Computed values

| crystal | space group | theory | remark | calculated gap between filled and empty bands at the mesh's k-points, which can be wider than the band gap (0 if under 0.1 eV) [eV] |
|---|---|---|---|---|
| SmV$_2$Fe$_5$Co$_5$ | Imm2 | DFT-PBE | 4f levels left out | 0.00 |